DFT results

r2SCAN+rVV10 with HSE06 band edges run on monoclinic Bi₂Se₃O₁₀(100)/tetragonal BaS₃(100) junction finished: VBO (film − the substrate) = -2.33 eV, CBO (film − the substrate) = -0.0914 eV
r2SCAN+rVV10 run on tetragonal CuGaTe₂(110) covered by antiperovskite Na₃OCl(110) finished: W_sep = 1.04 J m⁻², shortest nearest-neighbor distance across the interface = 1.81 Å, interfacial dipole = -3.12 eV